Simulation summary

CsRbSnBrCl₃I₂ (C2, #5)
functional: hybrid DFT (HSE06)
mean interatomic distance between cesium and its 12 nearest neighbouring atoms: 3.970 Å
mean interatomic distance between rubidium and its 12 nearest neighbouring atoms: 3.969 Å